transition-state theory on r²SCAN+rVV10 (no better than guessing on published processes) predicts that the initial uptake of MoCl5 after the inhibitor bis(dimethylamino)dimethylsilane (100 Pa; a layer with a one-molecule gap in each cell wherever it stays) on uncovered TiN(100) compared with amorphous SiO2 having an OH density of 4.1 nm⁻² (precursor at 10 Pa) (remark: this method missed its lab check on sticking probabilities; first steps on ideal surfaces, not a film's selectivity; one patch of a glass that a learned potential made; the slab has a lower form; this approach missed its lab check on selectivity) has a log10 of the uptake rate on TiN(100) over that on SiO2 at 250 °C of 4.9. collision-limit rate theory on ωB97M-V//ωB97X-D3(BJ) gives the protonolysis reaction ScCl3(g) + CH3OH(g) → Sc(CH3O)Cl2(g) + HCl(g) (remark: this method missed its lab check on rates; no saddle was found, and the real rate may be far lower; the pair may be trapped as a complex) an upper limit to log10 of the reaction efficiency k/k_coll at 100 °C (high-pressure limit) of -0.9, an upper limit to log10 of the reaction efficiency k/k_coll at 200 °C (high-pressure limit) of -0.7, an upper limit to log10 of the reaction efficiency k/k_coll at 300 °C (high-pressure limit) of -0.6 and an upper limit to log10 of the reaction efficiency k/k_coll at 400 °C (high-pressure limit) of -0.5.